First-principles data

We ran DFT-PBEsol on TiNiAl6 in C2/m (C2/m order with 83% unlike pairs) and found that its ΔE_f is -0.27 eV atom⁻¹.
We ran DFT-PBEsol on BaAgAlF6 in P312 (at 1.5 GPa) and found that its calculated min. direct gap is 2.946 eV.
We ran r²SCAN-L on A15 Nb3Sn in Pm-3n (-1% biaxial strain in the (110) plane) (remark: doubtful: the cells may differ in a second way, such as a distortion that only some of them made, so their differences needn't come from the stated change) and found that its electronic density of states near the Fermi level (within about 0.2 eV) is 1.336 states/eV per atom.
When Sc3NiGa2Al3 in P-62m is calculated with SevenNet-l3i5 (machine-learned potential), the G_H is 34.79 GPa, the Hill-averaged Young's modulus is 92.82 GPa, the elastic constant C11 is 135.5 GPa, the elastic constant C12 is 72.68 GPa, the elastic constant C13 is 76.41 GPa and the elastic constant C33 is 118.0 GPa.
We ran optPBE-vdW on C5H16N2O10P2 in P-1 (at 0.5 GPa) and found that its calculated min. direct gap is 4.258 eV.
We ran TM on Fe2Co3Ga in P-3m1 (+3% biaxial strain in the (0001) plane) and found that its net spin moment is 1.66 Bohr magnetons per atom.
We ran DFT-HSE06 on MnFe5In4 in P4/mmm and found that its calculated band gap is 0.00 eV.
When Sn4B2TeSe in P-6m2 is calculated with DFT-r2SCAN, the volume per atom is 20.8 Å³/atom.